Simulation summary

CuGeAsS (Pca21), temperature: 300 by r2SCAN -> c-axis phonon thermal conductivity κph at T = 300 K (Boltzmann transport equation, r²SCAN meta-GGA) 9.24 W/mK
ZrRu3C(100) surface (Pm-3m) by r2SCAN -> specific surface energy 2.6 J/m^2